When Ta₃B₂(101) in P4/mbm (slab thickness = 5.8 Å) is calculated with r²SCAN, the work function φ is 3.88 eV.
We ran TM on the (11-20) surface of RbBiF6 in R-3 (7.8 Å film) and found that its valence band maximum below the vacuum level is 9.77 eV.
When Mg₂SeTe in P3m1 is calculated with r²SCAN, the E_form is -1.24 eV atom⁻¹.
When Ag substituting for Ta in TaTe4 in C2/c (1 in 6) is calculated with LDA (remark: doubtful: it includes the strain energy of another functional's geometry), the energy of substitution is 3.23 eV.
We ran HSE06 on Cs₂AsF₅(100) in I4mm (slab thickness = 6.6 Å) and found that its calculated band-gap energy is 5.97 eV.
When Ti5ReMo2 in Pmm2 is calculated with PBEsol, the K_0 is 163 GPa.
When Cu₂Co in P-6m2 is calculated with PET-OMat-S (machine-learned potential), the elastic constant C44 is 44.31 GPa, the ν (Hill average) is 0.335, the polycrystalline longitudinal sound velocity is 5.129 km s⁻¹, the aggregate shear-wave velocity V_S is 2.557 km s⁻¹ and the Debye temperature from elastic constants is 378.5 K.
When P substituting for Se in CoSe in R3m (1 in 15) is calculated with PBEsol, the DOS within ~0.4 eV of E_F is 0.790 states/eV per atom.
When Sc replacing Lu (site 2 of 2) in NbTaLu₂O₈ in P2 (1 in every 4 substituted) is calculated with HISS, the calculated largest E_g near the Fermi energy is 6.167 eV and the calculated HOMO-LUMO gap is 6.167 eV.
We ran vdW-DF-C09 on the (10-11) surface of Ag5Al2 in R-3m (10.0 Å film) (remark: doubtful: the cells may differ in a second way, such as a distortion that only some of them made, so their differences needn't come from the stated change) and found that its work function φ is 4.28 eV.
We ran SevenNet-l3i5 (machine-learned potential) on a neutral Cu vacancy (6-fold site) in Cu₃Mn₃Se₈ in R-3m (relative to the pure elements, supercell of 28 atoms) and found that its formation energy E_f is 0.71 eV.
When the (11-20) surface of Sc4Cu2ZnAl in R-3m (7.0 Å film) is calculated with PBEsol, the work function φ is 3.91 eV.
When Ge replacing C (site 2 of 2) in Zr₅C₄N in C2/m (1 in every 12 substituted) is calculated with LDA, the DOS within ~0.4 eV of E_F is 0.217 states/eV per atom.
We ran DD-r²SCANH on a neutral Si vacancy in SnGeSi₂O₈ in P2/m (48-atom simulation cell) and found that its calculated HOMO-LUMO gap is 3.362 eV, its total magnetic moment per cell is 4 Bohr magnetons and its largest on-site spin moment is 0.778 Bohr magnetons.
We ran r²SCAN on Sn substituting for Al (3-fold site) in Ba2Al in P-62m (16.7% Sn) and found that its length of lattice vector a is 9.065 Å, its lattice constant c is 5.557 Å, its average nearest-neighbor distance at the 3-coordinate dopant site is 3.483 Å and its volume change per atom is 0.299 %.
We ran PBEsol on Ba₂NF in R-3m and found that its E_form is -1.81 eV atom⁻¹.
We ran r²SCAN on Al₆Cu₂CoRu(11-20) in P3m1 (slab thickness = 8.2 Å) and found that its DOS within ~0.2 eV of E_F is 0.456 states/eV per atom.
When Cs2CaCl2I2 in I4/mmm is calculated with PBE0, the calculated band-gap energy is 6.06 eV.
When Co₄MoNbTi₆ in I4/mmm is calculated with r²SCAN, the crystallographic density D_x is 7.005 g/cm³, the average nearest-neighbor distance ⟨d_NN⟩ is 2.609 Å, the length of lattice vector a is 4.294 Å, the lattice constant c is 18.30 Å, the average distance d_avg from Mo to the 8 nearest atoms is 2.718 Å and the average distance d_avg from Nb to the 8 nearest atoms is 2.718 Å.
We ran HSE06 on a neutral Zr vacancy in ZrTi₂CrN₄ in I4/mmm (32-atom simulation cell) (remark: doubtful) and found that its total magnetic moment per cell is 10.37 Bohr magnetons.
When AgH₃NBr in P2₁/m is calculated with HSE06, the calculated smallest valence-to-conduction band gap at the same k-point is 3.899 eV.
We ran rev-vdW-DF2 on a neutral N interstitial in Rh₃Ir₃Mo₂ in P-6m2 (relative to the pure elements, supercell of 24 atoms) (remark: doubtful: it includes the strain energy of another functional's geometry) and found that its formation energy E_f is 2.32 eV.
When NiTiGe in P4/nmm is calculated with PBEsol, the DOS within ~0.4 eV of E_F is 0.575 states/eV per atom.
When Zn replacing Ag in AgMn₂Hf₃ in P4/mmm (1 in every 4 substituted) is calculated with PBEsol, the energy of substitution is -0.06 eV.
When a neutral B vacancy in Cr₅B₂Ge in I4/mcm (32-atom simulation cell) is calculated with HSE06, the DOS within ~0.4 eV of E_F is 0.598 states/eV per atom.
We ran PBEsol on Ba₂SeH₂(10-11) in P-3m1 (slab thickness = 10.4 Å) and found that its CBM depth below vacuum is 0.84 eV.
When AlFeMn in P4/nmm is calculated with r²SCAN (remark: doubtful: it relaxed to a cell whose proportions differ from the given one's by over 8%), the volume is 12.4 Å^3/atom.
We ran vdW-DF-C09 on a neutral Sn interstitial in SrMgAlSn2 in I-4m2 (45-atom cell) and found that its DOS within ~0.4 eV of E_F is 0.362 states/eV per atom.
When NiTiSc in Pnma is calculated with r²SCAN, the length of lattice vector a is 6.278 Å, the lattice constant b is 4.333 Å and the lattice constant c is 7.380 Å.
We ran r²SCAN on Al₃AuRu₂(110) in P4/mmm (slab thickness = 6.5 Å) and found that its E_surf is 1.86 J m-2.
We ran r²SCAN on ZrV2N in P4/nmm and found that its calculated band-gap energy is 0.00 eV.
When a neutral N interstitial in PdSr₂Ba₂ in P4/mmm (30-atom simulation cell) is calculated with r²SCAN+SOC, the DOS within ~0.4 eV of E_F is 0.745 states/eV per atom.